[DFT (r2SCAN)] Sr5Rh14B10 (space group Fmmm), (001) surface, ending in half a plane of Rh over Sr: surface energy = 1.90 J/m²
[DFT (r2SCAN)] B3 Ni1 W3 (space group Cmcm), (001) face, WB termination above WB and WB: work function = 4.47 eV
[r2SCAN with HSE06 band edges] 2H-CuAlO2 (space group P63/mmc), Sm on Cu's site: zero phonon line (hole capture at charge +1) = 2.33 eV, relaxation energy (hole capture at charge +1) = 0.38 eV, mean phonon energy (hole capture at charge +1) = 82 meV, lower bound on the Huang Rhys factor (hole capture at charge +1) = 4.6, classical barrier to nonradiative capture (hole capture at charge +1) = 2.51 eV, emission peak if radiative (hole capture at charge +1) = 1.95 eV
[r2SCAN with HSE06 band edges] Ag1 K1 O1 (space group I4/mmm), carbon replacing oxygen, in the growth regime where the defect forms most readily: formation energy with Fermi level in mid gap = 8.40 eV
[DFT (r2SCAN)] Al3 Ni1 Y10 (space group P6_3/mmc), (10-10) face, a half-occupied layer of Y termination above Y: work function = 2.98 eV
[DFT (r2SCAN)] C4 Hf1 Ta3 (space group Pm-3m): volume = 11.4 Å³ per atom
[hybrid DFT (HSE06)] monoclinic zinc tungstate, (011) face, O termination above Zn, from the bulk band edges: electron affinity = 3.38 eV
[DFT (r2SCAN)] C1 Sn1 Y3 (space group Pm-3m), (111) face, a half-occupied layer of C termination above Y3Sn: work function = 3.88 eV